DFT results

| crystal | symmetry | method | result |
|---|---|---|---|
| monoclinic Na₃AsF₆ | P2₁/c, #14 | HSE06 | calculated least direct gap 6.01 eV; calculated band gap with spin-orbit coupling 5.95 eV |
| orthorhombic Sc₆Ni₅Al | Cmmm, #65 | r2SCAN | colour CIELAB (L*) 68; colour CIELAB (a*) 1; colour CIELAB (b*) -5; colour CIELAB (C*) 5 |
| CoSbSe | P213 | r2SCAN | bulk over shear modulus 1.30; longitudinal sound speed 5.29 km/s; transverse sound speed 3.26 km/s; mean sound speed 3.60 km/s; Debye temperature 408 K; minimum lattice thermal conductivity 0.96 W/(m K) |
| cubic FeP₃ | Im-3, #204 | r2SCAN | states at the Fermi level per eV per atom of its element (Fe 3d) 0.40; states at the Fermi level per eV per atom of its element (P 3p) 0.071 |
| tetragonal MnPd₃Al₄ | P4/mmm, #123 | r2SCAN | energy of formation -0.73 eV/atom |
| tetragonal HfTiPd | I4mm, #107 | r2SCAN | energy of formation -0.47 eV/atom |
| tetragonal Ti₂Rh₉Sn | P4/mmm, #123 | r2SCAN | electrons per atom (filled shells, Ti 3d) 2.7; band centre from the Fermi level (filled shells, Ti 3d) -2.39 eV; electrons per atom (filled shells, Rh 4d) 8.3; band centre from the Fermi level (filled shells, Rh 4d) -2.74 eV; electrons per atom (filled shells, Sn 5s) 1.4; band centre from the Fermi level (filled shells, Sn 5s) -8.03 eV |
| monoclinic CsRb₂Ge₂Br₇ | C2/m, #12 | r²SCAN+rVV10 shifted to the HSE06 gap | calculated onset above band gap 0.01 eV; onset of direct absorption at 10 per μm 2.35 eV; direct absorption at 589 nm 6.0 per μm; efficiency of an ideal solar cell 0.5 μm thick by direct absorption 30.0 % |
| rhombohedral Ca₂BiS | R-3m, #166 | r²SCAN+rVV10 | nearest neighbours (Ca–S) 2.84 Å; nearest neighbours (Ca–Bi) 3.24 Å |
| monoclinic SrAuO₂ | C2/m, #12 | r2SCAN | elastic constant (C46) 8.0 GPa |
| tetragonal La₂Ni₂GeSi | P4mm, #99 | r2SCAN | unscreened plasma energy of free electrons 3.00 eV; least unscreened plasma energy over polarisations 2.57 eV; lowest plasmon 14.19 eV; sunlight absorbed by an opaque piece 50 %; daylight through a 10 nm film 30 %; width of hyperbolic range 0.00 eV |
| monoclinic Sc₂Cu₂Zn₃ | C2/m, #12 | r2SCAN | absorption of a small sphere in water (400 to 700 nm) 21 μm²/μm³; absorption of a small sphere in water (700 to 1350 nm) 4.9 μm²/μm³ |
| orthorhombic Li₂Ba₄Cd₃As₆ | Cmcm, #63 | r²SCAN+rVV10 | volume 26.7 Å³/atom |
| monoclinic LaNiCu₁₁ | C2/m, #12 | r2SCAN | states at the Fermi level 0.36 per eV per atom |
| monoclinic Dy₂Rh₃Si₅ | C2/c, #15 | r2SCAN | reflectance (450 nm) 41 %; reflectance (550 nm) 44 %; reflectance (633 nm) 46 %; reflectance (650 nm) 47 % |
| coesite (silica) | - | r2SCAN | electron density of states mass 0.48 m_e; effective density of conduction states at 300 K 8.3e+18 per cm³; distance to the next conduction band 2.56 eV; hole mass 3.6 m_e; hole density of states mass 4.3 m_e; effective density of valence states at 300 K 2.2e+20 per cm³ |
| monoclinic CeAs₂P₃ | P2₁/m, #11 | r2SCAN | electrons per atom (filled shells, Ce 5d) 2.0; band centre from the Fermi level (filled shells, Ce 5d) -3.59 eV; electrons per atom (filled shells, Ce 4f) 1.2; band centre from the Fermi level (filled shells, Ce 4f) -0.55 eV; electrons per atom (filled shells, As 4s) 1.6; band centre from the Fermi level (filled shells, As 4s) -11.11 eV |
| monoclinic CuZn₁₃ | C2/m, #12 | r2SCAN | elastic constant (C11) 137 GPa; elastic constant (C12) 84.6 GPa; elastic constant (C13) 74.7 GPa; elastic constant (C22) 114 GPa; elastic constant (C23) 85.7 GPa; elastic constant (C33) 115 GPa |
| monoclinic Ba₂In₂As₂P | C2/m, #12 | r²SCAN+rVV10 | resistivity times mean free path along worst axis 96.5 ×10⁻¹⁶ Ω m² |
| monoclinic MnPuO₄(OH)₂ | Cm, #8 | r2SCAN | electron density of states mass 3.0 m_e; effective density of conduction states at 300 K 1.3e+20 per cm³; distance to the next conduction band of its spin 0.35 eV; distance to the conduction bottom of the other spin 0.88 eV; hole mass 1.6 m_e; hole density of states mass 2.5 m_e |
| orthorhombic ScNi₅ | Cmmm, #65 | r2SCAN | field gradient Vzz (Sc) 0.13 ×10²¹ V/m²; field gradient's asymmetry (Sc) 0.04; quadrupole coupling size (Sc) 0.695 MHz; highest NQR line (Sc) 0.149 MHz |
| monoclinic SrCa₃U₂N₆ | C2/m, #12 | r2SCAN | calculated least direct gap 0.76 eV; calculated band gap with spin-orbit coupling 0.62 eV |
| tetragonal NiRhPtAl | I-4m2, #119 | r2SCAN | net moment 0.37 μB/atom |
| monoclinic CaMn₂F₁₀ | C2, #5 | HSE06 | calculated band gap 4.02 eV |